Calculated properties

crystal, theory, VBO (Al4CO4 relative to ZnS) [eV], CBO (Al4CO4 relative to ZnS) [eV]
Al4CO4(110) [Cmc2_1]/ZnS(110) [F-43m] interface, r2SCAN+rVV10 with HSE06 band edges, -0.41, 1.39